First-principles data

Cs5SnP3 in P21/c, #14 by r2SCAN+rVV10 -> formation enthalpy -0.5 eV/atom
Be7SiN6 in R-3m, #166, temperature: 300 by Boltzmann equation in r2SCAN -> r2SCAN Boltzmann-equation mean phonon linewidth relative to frequency at 300 K 9.32 %
Li16Cu5Al11 in I-43m by r2SCAN, for the best-conducting or the mean polarisation -> lowest plasmon excitation energy (polarization-averaged or polarized along the best-conducting direction) 2.18 eV
TbScGeSiH2 in Amm2, #38 by r2SCAN meta-GGA -> resistivity ρ at 300 K 28 micro-ohm cm
ScMn in P4/mmm, #123 by r2SCAN meta-GGA (remark: the magnetic order is undecided) -> total magnetic moment per atom 0.0 μB/atom
Re4Al3(14-50) in R-3, #148 by r2SCAN meta-GGA -> surface energy γ 1.9 J m-2
CsCuHg5As4Se12 in I-4, #82 by r2SCAN+rVV10 -> mean atomic volume 28 A^3/atom
Ag3Sn3Ge2P6 in I-43m, (411) surface by r2SCAN+rVV10 (remark: perhaps lowered by a distortion) -> surface energy γ 0.9 J m-2
PrW2Si2C in P4/mmm, #123 by r2SCAN meta-GGA -> mean atomic volume 16 A^3/atom
Sc2Si4O11 in P-1, #2 by the RPA on the rivals' mixture (on r2SCAN's orbitals) -> ΔE_RPA relative to the competing phase mixture 32 meV atom⁻¹
Cd2AsBr in I-42d, #122 by HSE06+D3 -> total magnetic moment per atom 0.0 μB/atom
CsInSi7Te12 in P1 by HSE06 hybrid DFT -> theoretical smallest direct gap 2.55 eV, theoretical E_gap with SO coupling 2.37 eV, crystallographic density Dx 3.28 g/cc, ΔE vs. competing phases 33 meV atom⁻¹